* massicot (PbO): HSE06 computed band gap 2.93 eV; vs experiment: band gap = 2.8 eV (massicot)
* tetragonal YAl₂(110) surface in I4₁/amd: r2SCAN surface formation energy 1.20 J m-2
* tetragonal HgBeS₂ in I4̄2d: r²SCAN+rVV10 ρ 5.99 g/cm³, E_hull (compound itself excluded from the hull) 41 meV/atom, E_coh per atom 3.39 eV per atom
* tetragonal Ag₈Al in I4/mmm: r2SCAN bulk modulus K 106 GPa
* Bi6SbO12 in R-3, (0001) surface: PBEsol surface formation energy 0.43 J m-2
* orthorhombic Ba₅Nb₅O₁₇ in Immm: PBEsol mean atomic volume 14.3 Å³/atom
* tetragonal Mg₈In in I4/mmm: r2SCAN mean atomic volume 22.5 Å³/atom
* monoclinic HgZn₂S₃ in Cc: r²SCAN+rVV10 computed band gap 1.46 eV
* ScZr2Bi in Cmcm: r2SCAN enthalpy of formation -0.46 eV per atom
* monoclinic GaCrO₃ in P2₁/m: r²SCAN+U+rVV10 shear modulus μ 67 GPa, Young modulus 175 GPa
* L12 MnPt₃: PET-OMATPES scaled to r²SCAN, in a cluster expansion on structures that the potential relaxed and DFT didn't DFT-scaled disordering temperature from a machine-learning potential's cluster expansion 2920 K, complete disordering temperature (MLIP-based cluster expansion, scaled to DFT) 3010 K, degree of antisite disorder at T = 1000 K from an ML-potential cluster expansion rescaled to DFT 0.0 %, ordering energy from an MLIP-based cluster expansion, scaled to DFT 149 meV/atom
* cubic Ba₂SmNbO₆ in Fm3̄m: r2SCAN shear modulus μ 74 GPa, Young modulus 190 GPa
* trigonal Bi₇TiRu₁₆O₄₈ in P3̄1m: r2SCAN maximum atomic magnetic moment μ_max 1.29 μB, μ_0M_s 0.00 T, ferromagnetic stabilization energy relative to the lowest competing magnetic order -60 meV per magnetic atom
* hexagonal Co₈Al₂₀O in P6̄m2, no spin: r2SCAN ρ 4.42 g/cm³, E_coh per atom 4.33 eV per atom, N(E_F) 0.472 per eV per atom
* rhombohedral NaBiTe₂ in R3̄m: HSE06+D3 mean atomic volume 30.2 Å³/atom
* MgPt5As in P4/mmm: r2SCAN ρ 16.08 g/cm³, E_hull (compound itself excluded from the hull) -26 meV/atom, E_coh per atom 5.23 eV per atom, N(E_F) 0.38 per eV per atom
* orthorhombic SrRhCu in Imma: r2SCAN net magnetic moment μ 0.00 μB per atom
* rhombohedral BiAlO₃ in R3c, Niᵢ defect: the study of a defect (r²SCAN, against HSE06's band edges) E_f(defect) at E_F = (E_V + E_C)/2 for the most favorable chemical potentials 1.80 eV, midgap interstitial formation energy E_form relative to the elemental phase 1.61 eV
* orthorhombic Bi₂SiO₅ in Cmc2₁: r²SCANh net magnetic moment μ 0.00 μB per atom
* Cu2ZnSiTe2S2 in C2: r2SCAN electron effective mass for density of states calculations 0.20 m_e, hole density-of-states effective mass 1.74 m_e, minimum energy separation to the next conduction band for states near the CBM 0.55 eV, m*_e along the lightest axis 0.18 m_e, effective electron mass m_n* in the direction of largest mass 0.22 m_e, magnitude of the exchange splitting of the conduction band edge 0.00 eV
* rhombohedral Mg₄HgS₅ in R3m: r²SCAN, without spin-orbit coupling, over all directions CBM effective mass 0.30 m_e
* Cu2MgSnSe4 in Pmn21, (110) surface: r2SCAN surface formation energy 0.30 J m-2
* TiNbSbO6 in P-1: derived from HSE06, and from the study of self-trapping (r²SCAN, with the carrier's self-interaction removed), with any spin-orbit correction computed band gap (including any spin-orbit correction) minus the self-trapped electron level depth 2.72 eV
* orthorhombic CaVO₃: HSE06 computed band gap 1.66 eV